{"formula": "CdSnAs2 (110)/PbSe (110) interface", "xc": "r2SCAN+rVV10", "work of separation [J/m²]": 0.901, "shortest distance across [Å]": 2.64, "interface dipole [eV]": 0.434}